- H-terminated Ge(100)-(2×1) (one H per dimer atom), band of the skeletal bend at N bonded to two C and Hf (mixed with the skeletal bend at Hf bonded to Ge and three N; the 2nd highest in wavenumber of 3 such; one mode per cell) at the reacting site after the step Ge-H* + Hf(NEtMe)4 → Ge-Hf(NEtMe)3* + HNEtMe, cell covering 1.3 square nanometres: r²SCAN+rVV10 (remark: the product may have lower forms) harmonic wavenumber 429 cm-1, harmonic wavenumber with D in place of H 379 cm-1
- hydroxylated (101) face of α-cristobalite SiO2 with 4.9 OH nm⁻² present as single silanols, band of the C-H stretch of CH bonded to two C (5 modes per cell) at the reacting site after the step O-H* + SiPh(OMe)3 → O-SiPh(OMe)2* + MeOH, cell covering 1.6 square nanometres: rev-vdW-DF2 (remark: such values missed their lab check in r2SCAN+rVV10; the product may have lower forms) harmonic wavenumber (intensity-weighted mean) 3084 cm-1
- H-terminated Si(111) (one H per surface Si atom), band of the Si-H stretch of SiH bonded to three Si (the higher in wavenumber of 2 such; 3 modes per cell) at the reacting site after the step Si-H* + SiMe3(NMe2) → Si-SiMe3* + HNMe2, cell covering 1.2 square nanometres: rev-vdW-DF2 (remark: the product may have lower forms) harmonic wavenumber (intensity-weighted mean) 2103 cm-1
- hydroxylated (-111) surface of monoclinic HfO2 with 2.3 terminal OH/nm² and 2.3 bridging OH/nm², band of the bend of OH bonded to two Hf (the lower in wavenumber of 2 such; 2 modes per cell) at the reacting site before the step O-H* + HfBr4 → O-HfBr3* + HBr, cell covering 1.3 square nanometres: r²SCAN+rVV10 (remark: such values missed their lab check in r2SCAN+rVV10) harmonic wavenumber (intensity-weighted mean) 936 cm-1, harmonic wavenumber with D in place of H 682 cm-1